Calculated properties

B3LYP-D4/C-PCM with 12 explicit outer waters gives the [CoCl(H2O)5]²⁺ complex in water (octahedrally coordinated, singlet spin state) an average Co–Cl bond length of 2.262 Å, a mean Co–O(aqua) distance of 1.925 Å, a number of hydrogen bonds donated to outer-sphere water molecules of 9 and a number of HOH···solute hydrogen bonds from the outer waters of 1.